DFT results

amorphous In2O3, H atom (of a hydroxyl; nearest O at 1.004 and 1.67 Å; its O has In at 2.22 Å (which has 6 O), In at 2.24 Å (4 O), In at 2.46 Å (6 O)) at interstitial H (charge -1; as a hydroxyl; nearest metals In at 2.5 Å, In at 2.6 Å, In at 2.7 Å, In at 2.8 Å and In at 2.9 Å); LAK on r²SCAN geometries (remark: such values missed their lab check, which had only other elements; a learned potential made the glass; it may ionize in a larger cell; metals trap two of the electrons, and in HSE06 such forms are almost never as stable as charge +1; includes a lasting rearrangement of the glass); electric quadrupole coupling constant C_Q of the ²H nucleus: 0.182 MHz; asymmetry parameter of the nuclear quadrupole interaction: 0.06
a-Ga2O3, H atom (neighbours Ga at 1.62 Å (which has 3 O), Ga at 1.92 Å (4 O); nearest O at 2.61 and 2.64 Å) at an O vacancy holding two H (charge +2; as one H on metal and a hydroxyl; the missing O was bonded to 3 Ga; nearest metals Ga at 1.7 Å, Ga at 2.1 Å, Ga at 2.9 Å, Ga at 3.3 Å and Ga at 3.4 Å); r²SCAN (remark: such values missed their lab check, which had only other elements; a learned potential made the glass); electric quadrupole coupling constant C_Q of the ²H nucleus: 0.067 MHz; asymmetry parameter of the nuclear quadrupole interaction: 0.34
amorphous In-Zn-O with In:Zn = 2:1, H atom (neighbours Zn at 1.74 Å (which has 3 O), In at 2.04 Å (4 O); nearest O at 2.87 and 2.98 Å; H at 2.18 Å) at an O vacancy holding two H (charge +2; as one H on metal and a hydroxyl; the missing O was bonded to 1 In and 2 Zn; nearest metals Zn at 1.7 Å, In at 2.1 Å, Zn at 2.5 Å, In at 3.4 Å and In at 3.5 Å); LAK on r²SCAN geometries (remark: such values missed their lab check, which had only other elements; a learned potential made the glass); electric quadrupole coupling constant C_Q of the ²H nucleus: 0.058 MHz; asymmetry parameter of the nuclear quadrupole interaction: 0.06
amorphous In-Ga-Zn oxide (In:Ga:Zn = 2:3:1), H atom (neighbours Ga at 1.71 Å (which has 4 O), In at 2.01 Å (5 O); nearest O at 2.48 and 2.51 Å) at an O vacancy holding one H (charge -1; as H on metal; the missing O was bonded to 1 In and 2 Ga; nearest metals In at 1.8 Å, Ga at 1.8 Å, Ga at 2.4 Å, Zn at 2.8 Å and In at 2.9 Å); r²SCAN (remark: such values missed their lab check, which had only other elements; a learned potential made the glass; metals trap two of the electrons, and in HSE06 such forms are almost never as stable as charge +1); electric quadrupole coupling constant C_Q of the ²H nucleus: 0.041 MHz; asymmetry parameter of the nuclear quadrupole interaction: 0.82
amorphous phase of In-Ga-Zn-O with 4:1:1 cation stoichiometry, H atom (neighbours Zn at 1.69 Å (which has 4 O), In at 1.80 Å (5 O); nearest O at 2.62 and 2.81 Å) at interstitial H (charge -1; as H on metal; nearest metals Zn at 1.7 Å, In at 1.8 Å, Ga at 2.8 Å, In at 3.3 Å and In at 3.4 Å); r²SCAN (remark: such values missed their lab check, which had only other elements; a learned potential made the glass; usually not the lowest form at this charge); electric quadrupole coupling constant C_Q of the ²H nucleus: 0.065 MHz; asymmetry parameter of the nuclear quadrupole interaction: 0.39
amorphous In-Ga-O with In:Ga = 2:1, H atom (neighbours In at 1.89 Å (which has 5 O), In at 2.12 Å (5 O), In at 2.44 Å (5 O); nearest O at 2.75 and 2.76 Å) at an O vacancy holding one H (charge +1; as H on metal; the missing O was bonded to 4 In; nearest metals In at 2.0 Å, In at 2.2 Å, In at 2.3 Å, In at 2.6 Å and In at 3.6 Å); r²SCAN (remark: such values missed their lab check, which had only other elements; a learned potential made the glass); electric quadrupole coupling constant C_Q of the ²H nucleus: 0.043 MHz; asymmetry parameter of the nuclear quadrupole interaction: 0.37
amorphous phase of In-Ga-Zn-O with 3:1:1 cation stoichiometry, H atom (neighbours In at 1.74 Å (which has 4 O); nearest O at 2.46 and 2.78 Å; H at 2.26 Å) at an O vacancy holding two H (charge 0; as two H on metals; the missing O was bonded to 1 In and 2 Ga; nearest metals Ga at 2.0 Å, Ga at 2.2 Å, In at 2.7 Å, In at 3.4 Å and In at 3.6 Å); LAK on r²SCAN geometries (remark: such values missed their lab check, which had only other elements; a learned potential made the glass); electric quadrupole coupling constant C_Q of the ²H nucleus: 0.058 MHz; asymmetry parameter of the nuclear quadrupole interaction: 0.12
amorphous phase of In-Ga-Zn-O with 2:1:1 cation stoichiometry, H atom (of a hydroxyl; nearest O at 0.981 and 2.10 Å; its O has Zn at 2.04 Å (which has 4 O), In at 2.19 Å (5 O), In at 2.48 Å (6 O)) at interstitial H (charge -1; as a hydroxyl; nearest metals Zn at 2.6 Å, In at 2.7 Å, In at 3.0 Å, In at 3.1 Å and In at 3.1 Å); r²SCAN (remark: such values missed their lab check, which had only other elements; a learned potential made the glass; metals trap two of the electrons, and in HSE06 such forms are almost never as stable as charge +1; includes a lasting rearrangement of the glass); electric quadrupole coupling constant C_Q of the ²H nucleus: 0.250 MHz; asymmetry parameter of the nuclear quadrupole interaction: 0.06
amorphous Ga-Zn oxide (Ga:Zn = 2:1), H atom (neighbours Ga at 1.65 Å (which has 4 O), Zn at 1.69 Å (3 O); nearest O at 2.63 and 2.64 Å) at an O vacancy holding one H (charge +1; as H on metal; the missing O was bonded to 2 Ga and 1 Zn; nearest metals Zn at 1.7 Å, Ga at 1.8 Å, Ga at 3.1 Å, Ga at 3.3 Å and Ga at 3.3 Å); HSE06 on r²SCAN geometries (remark: such values missed their lab check, which had only other elements; a learned potential made the glass); electric quadrupole coupling constant C_Q of the ²H nucleus: 0.085 MHz; asymmetry parameter of the nuclear quadrupole interaction: 0.26
amorphous Ga-Zn-O with Ga:Zn = 1:1, H atom (of a hydroxyl; nearest O at 0.972 and 2.34 Å; its O has Ga at 1.93 Å (which has 5 O), Zn at 1.98 Å (4 O), Zn at 2.31 Å (5 O)) at interstitial H (charge -1; as a hydroxyl; nearest metals Zn at 2.4 Å, Ga at 2.4 Å, Zn at 2.4 Å, Zn at 2.6 Å and Ga at 3.2 Å); LAK on r²SCAN geometries (remark: such values missed their lab check, which had only other elements; a learned potential made the glass; metals trap two of the electrons; includes a lasting rearrangement of the glass); electric quadrupole coupling constant C_Q of the ²H nucleus: 0.277 MHz; asymmetry parameter of the nuclear quadrupole interaction: 0.05
amorphous phase of In-Ga-Zn-O with 4:2:3 cation stoichiometry, H atom (neighbours Ga at 1.56 Å (which has 2 O); nearest O at 2.44 and 2.53 Å) at an O vacancy holding two H (charge 0; as two H on metals; the missing O was bonded to 1 In, 1 Ga and 2 Zn; nearest metals Ga at 1.6 Å, Zn at 1.9 Å, In at 2.5 Å, Zn at 2.7 Å and Zn at 3.4 Å); HSE06 on r²SCAN geometries (remark: such values missed their lab check, which had only other elements; a learned potential made the glass); electric quadrupole coupling constant C_Q of the ²H nucleus: 0.079 MHz; asymmetry parameter of the nuclear quadrupole interaction: 0.09
amorphous In-Ga-Zn oxide (In:Ga:Zn = 3:2:1), H atom (of a hydroxyl; nearest O at 1.027 and 1.48 Å; its O has Ga at 1.86 Å (which has 4 O), In at 2.21 Å (6 O)) at interstitial H (charge -1; as a hydroxyl; nearest metals Ga at 2.3 Å, Zn at 2.6 Å, In at 2.7 Å, Ga at 2.7 Å and Ga at 3.0 Å); HSE06 on r²SCAN geometries (remark: such values missed their lab check, which had only other elements; a learned potential made the glass; it may ionize in a larger cell; metals trap two of the electrons, and in HSE06 such forms are almost never as stable as charge +1); electric quadrupole coupling constant C_Q of the ²H nucleus: 0.139 MHz; asymmetry parameter of the nuclear quadrupole interaction: 0.10